DFT-HSE06 gives Nb2Sn (space group Cmmm) (cell parameters taken from Hf2Sn) a theoretical electronic band gap of 0.00 eV.
DFT-PBEsol predicts that Ag2CdSiSe3Te (space group Cm) (-3% (100) biaxial strain) has a theoretical electronic band gap of 0.27 eV.